formula & system & method & remark & isotropic hyperfine constant a(²⁹Si) [MHz] & ²⁹Si dipolar hyperfine coupling T (A∥ = a$_{iso}$ + 2T) [MHz] \\
\hline
Si & substitutional Al paired with substitutional Ga, charge -1, spin 1/2, about C3v symmetry, nucleus: Si with 4 Si at 2.35 to 2.36 Å, 7.85 Å from the atom with the most spin, mean of 3 alike & PBEsol on HSE06 geometries & the isotropic part lacks core polarization & -4.79 & -1.38 \\